{"compound": "PdScY", "space_group": "P31m, no. 157", "system": "neutral Sc-on-Y antisite, periodic cell with 27 atoms", "method": "HSE06", "DOS within ~0.4 eV of E_F [states/eV per atom]": 0.805}
{"compound": "PdSr3Ba", "space_group": "Pm-3m, no. 221", "method": "optB88-vdW", "DOS within ~0.4 eV of E_F [states/eV per atom]": 0.825}